r²SCAN+rVV10 run on amorphous SiO2 with 4.1 OH per nm², etch step (*O)2Si(OH)2 + H2O(g) → (*O)Si(OH)3 + *OH (H2O breaking the Si-O back bond, with a neighbouring group of the surface as the proton's relay; once the site has reacted with 1 H2O), at the Si that starts bonded to O at 1.61, O at 1.63, O at 1.63 and O at 1.63 Å, whose 1.63 Å bond breaks, 1.45 nm² cell (remark: one patch of a glass that a learned potential made; one site of one small amorphous model; the surface is metastable, as it has a lower form) finished: lower limit of the transition-state imaginary vibrational frequency = 734 cm⁻¹